Al4InBN6 (space group Cm), under 3 GPa; DFT-PBE (remark: doubtful); hole mass (harmonic mean over directions): 0.969 m_e
NaGaP2S7 (space group C2); DFT-PBEsol; hole mass (harmonic mean over directions): 2.652 m_e
moly disulfide, two-dimensional (2D) nanosheet, ε = +1% along the shortest lattice translation, zero transverse strain; DFT-PBEsol (remark: doubtful); hole mass (harmonic mean over directions): 2.704 m_e
CuRb2AsCl6 (space group P-3m1); DFT-PBE (remark: doubtful); hole mass (harmonic mean over directions): 4.591 m_e
Ca4NSbBr2 (space group I-4m2), under 1 GPa; DFT-PBEsol (remark: doubtful); hole mass (harmonic mean over directions): 0.863 m_e
Ti2SnBaO6 (space group Pmm2); DFT-PBEsol (remark: doubtful); hole mass (harmonic mean over directions): 0.942 m_e
Al2CdSe2Te2 (space group C2), ε_biax = +3% in the (001) plane; DFT-PBEsol; hole mass (harmonic mean over directions): 0.320 m_e; energy relative to the unstrained cell: 10.49 meV/atom; mean in-plane stress, positive in tension: 1.949 GPa
Ge2N2O (space group Cmc21), -3% biaxial strain in the (010) plane; revPBE+D3(BJ) (remark: doubtful); hole mass (harmonic mean over directions): 1.581 m_e
trilithium arsenide (space group P6/mmm); DFT-PBEsol; hole mass (harmonic mean over directions): 0.578 m_e
defect chalcopyrite cadmium gallium telluride; PW91; hole mass (harmonic mean over directions): 0.207 m_e
Sc2GeSiO7 (space group Cm), ε_biax = -0.8% in the (001) plane; r2SCAN+rVV10 (remark: doubtful); hole mass (harmonic mean over directions): 3.122 m_e
vacancy-ordered double perovskite cesium hexaiodoplatinate(IV); DFT-PBEsol (remark: doubtful); hole mass (harmonic mean over directions): 0.759 m_e
HgCd2MgTe4 (space group Cm), +2.4% [001] uniaxial strain; DFT-PBEsol; hole mass (harmonic mean over directions): 0.162 m_e; energy relative to the unstrained cell: 2.229 meV/atom; uniaxial stress, positive in tension: 0.934 GPa
AlB5N6 (space group P-6m2); PBE+D3(BJ); hole mass (harmonic mean over directions): 1.290 m_e
AlB3N3P (space group Imm2); DFT (LDA); hole mass (harmonic mean over directions): 0.540 m_e
Ti2Si3C5 (space group R3m), +3% biaxial strain in the (0001) plane; DFT (LDA); hole mass (harmonic mean over directions): 1.753 m_e
CuPt-ordered Ga2PAs, ε_biax = +0.75% in the (0001) plane; DFT-PBE; hole mass (harmonic mean over directions): 0.111 m_e; energy relative to the unstrained cell: 1.159 meV/atom; mean in-plane stress, positive in tension: 1.201 GPa
AlGaInP3 (space group P63mc); DFT-PBEsol; hole mass (harmonic mean over directions): 0.288 m_e; shear modulus (Hill average): 40.87 GPa; Young's modulus (Hill average): 104.3 GPa; elastic constant C11: 136.1 GPa; elastic constant C12: 53.11 GPa
InGaO3 (space group Cm), +2% uniaxial strain along [010]; DFT-PBEsol; hole mass (harmonic mean over directions): 1.971 m_e; energy relative to the unstrained cell: 3.048 meV/atom; uniaxial stress, positive in tension: 4.051 GPa
TiHfPb2O6 (space group R3m); DFT-PBEsol; hole mass (harmonic mean over directions): 0.621 m_e; energy relative to the Imm2 structure: -0.46 meV/atom
chalcopyrite CuGaSe2 (space group I-42d), -1.5% biaxial strain in the (001) plane; DFT (LDA) (remark: doubtful: the gap is so narrow that the bands may be inverted); hole mass (harmonic mean over directions): 0.082 m_e; vs experimental value: unstrained CuGaSe2 (I-42d): hole mass 1.2 m_e
ZnSr3HF7 (space group Amm2); DFT-PBEsol; hole mass (harmonic mean over directions): 2.309 m_e
AlNbO4 (space group Imm2), +3% biaxial strain in the (001) plane; DFT (LDA) (remark: doubtful); hole mass (harmonic mean over directions): 3.024 m_e
Hf2In2O7 (space group Fd-3m), under 6 GPa; DFT (r2SCAN); hole mass (harmonic mean over directions): 1.258 m_e
Ca3PCl3 (space group Pm-3m); DFT-PBEsol; hole mass (harmonic mean over directions): 0.411 m_e
Ga8P7As (space group Cm); PBE+D3; hole mass (harmonic mean over directions): 0.212 m_e
TiWO5 (space group I4mm), on the lattice of SnWO5; PW91 (remark: doubtful); hole mass (harmonic mean over directions): 1.568 m_e
Zn4CdMgO6 (space group Cm), -1.6% [010] uniaxial strain; mBJ; hole mass (harmonic mean over directions): 1.154 m_e
Zn3CdSe2Te2 (space group P-4m2); PBEsol+D3; hole mass (harmonic mean over directions): 0.153 m_e
SnZrO3 (space group P4mm); DFT-PBEsol; hole mass (harmonic mean over directions): 0.518 m_e
cadmium indium selenide (space group Aem2), cell parameters taken from ZnIn2Se4; DFT-PBEsol (remark: doubtful); hole mass (harmonic mean over directions): 0.170 m_e
AgYSTe (space group Pmm2), ε_biax = -1% in the (001) plane; DFT (r2SCAN); hole mass (harmonic mean over directions): 0.639 m_e; energy relative to the unstrained cell: 1.592 meV/atom; mean in-plane stress, positive in tension: -0.954 GPa